revPBE predicts that tetragonal tungsten tantalum carbide (WTaC2) (#123) has a volume of 11 Å³/atom.

PET-MAD-S 1.6 (machine-learned potential) predicts that hexagonal zinc metatitanate has a volume of 10 Å³/atom.